DFT results

Calculations on hexagonal Cs1 Ge1 Pt2 (P6₃/mmc) with DFT (r2SCAN) yield a compression modulus of 48 GPa.

Calculations on tetragonal K1 Rb1 Te4 Tl2 (I422) with r²SCAN+rVV10 yield a compression modulus of 20 GPa.

With DFT (r2SCAN), we obtain for tetragonal Co2 Mn2 Ni2 Sb2 Sc1 Sn1 (I4̄m2) a compression modulus of 124 GPa.

With DFT (r2SCAN), we obtain for cubic Ge2 Na2 O3 (I2₁3) a compression modulus of 43 GPa.

Calculations on Zr19C16As4 (C2/m) with DFT (r2SCAN) yield a compression modulus of 193 GPa.

With DFT (r2SCAN), we obtain for CsSc22C17 (P-1) a compression modulus of 109 GPa.

With DFT (r2SCAN), we obtain for rhombohedral Al2 Mg1 O6 Sn1 (R3) a compression modulus of 209 GPa.

With DFT (r2SCAN), we obtain for monoclinic Al1 Cs1 O4 Sn1 (P2₁) a compression modulus of 33 GPa.

Calculations on monoclinic Cs1 Ge6 Nb24 Te24 (P2/m) with r²SCAN+rVV10 yield a compression modulus of 30 GPa.

Calculations on tetragonal Ba1 Ge1 Os2 Sc3 (P4/nmm) with DFT (r2SCAN) yield a compression modulus of 64 GPa.

With DFT (r2SCAN), we obtain for rhombohedral C2 Ta1 Zr1 (R3̄m) a compression modulus of 282 GPa.

Calculations on scheelite-type hafnium(IV) silicate with DFT (r2SCAN) yield a compression modulus of 257 GPa.

Calculations on pyrochlore calcium pyrotantalate with r²SCAN+rVV10 yield a compression modulus of 166 GPa.

With DFT (r2SCAN), we obtain for TiAsS2 (P-3m1) a compression modulus of 28 GPa.

With DFT (r2SCAN), we obtain for monoclinic dialuminum triselenide (Cc) a compression modulus of 35 GPa.

With DFT (r2SCAN), we obtain for orthorhombic Al1 Co1 Ta1 (Imma) a compression modulus of 192 GPa.

Calculations on Cu6AuO8 (Immm) with DFT (r2SCAN) yield a compression modulus of 130 GPa.

With r²SCAN+rVV10, we obtain for hexagonal Mo1 Se8 W3 (P6̄m2) a compression modulus of 52 GPa.

Calculations on cubic Cu4 Th1 Zn1 (F4̄3m) with DFT (r2SCAN) yield a compression modulus of 124 GPa.

Calculations on triclinic Ba3 Cd1 Fe4 O32 S8 (P1) with r²SCAN+U yield a compression modulus of 34 GPa.

Calculations on triclinic Al2 Ca2 Cd15 O32 Si6 (P1̄) with DFT (r2SCAN) yield a compression modulus of 114 GPa.

With DFT (r2SCAN), we obtain for Ir2Cu3 (R-3m) a compression modulus of 230 GPa.

With r²SCAN+rVV10, we obtain for monoclinic stannic selenide (C2/m) a compression modulus of 37 GPa.

Calculations on orthorhombic Cd1 K1 Li1 Te2 (Cmc2₁) with r²SCAN+rVV10 yield a compression modulus of 24 GPa.

Calculations on ScO (Fm-3m) with DFT-PBEsol yield a compression modulus of 196 GPa.

Calculations on LiScTe2 (P-3m1) with DFT (r2SCAN) yield a compression modulus of 37 GPa.

Calculations on hexagonal Cs1 Ga1 In4 Pt3 (P6/mmm) with r²SCAN+rVV10 yield a compression modulus of 39 GPa.

With DFT (r2SCAN), we obtain for CsZr3Se6 (C2/m) a compression modulus of 24 GPa.

With DFT (r2SCAN), we obtain for Co2Al9 (P21/c) a compression modulus of 116 GPa.

With DFT (r2SCAN), we obtain for monoclinic Cu5 S7 Si2 (Cc) a compression modulus of 87 GPa.

Calculations on Th5InAs4 (R-3m) with DFT (r2SCAN) yield a compression modulus of 94 GPa.

With DFT (r2SCAN), we obtain for tetragonal Cu1 Ni1 S4 Zn2 (I4̄2m) a compression modulus of 83 GPa.